Simulation summary

## Heusler GaNbNi2
revPBE results
a-axis lattice constant: 6.021 Å
measured: a = 5.958 Å (Cu2MnAl type)